In-Ga-Zn oxide (amorphous, 2:3:1 metal atomic ratio), Ga atom (bonded to 5 O; to 6 O without the defect; 3.97 Å from the defect) at an O vacancy (charge +2; the missing O was bonded to 3 In and 1 Ga; nearest metals In at 2.4 Å, In at 2.4 Å, In at 2.5 Å, Ga at 2.6 Å and Ga at 2.6 Å)
functional: DFT (r2SCAN)
remark: not checked against measurements; a learned potential made the glass; includes a lasting rearrangement of the glass; without the cell's charged background, about 0.2 eV higher per unit of positive charge; with the core hole its sign may differ
initial-state Ga 1s binding-energy shift (relative to its element's mean in the defect-free film): -0.04 eV
initial-state Ga 1s binding-energy shift (relative to the same atom without the defect): 0.11 eV